DFT results

| Formula | Symmetry | Theory | Formation energy per atom [eV/atom] |
|---|---|---|---|
| FeVO3 | Pnma | r2SCAN+rVV10 | -2.18 |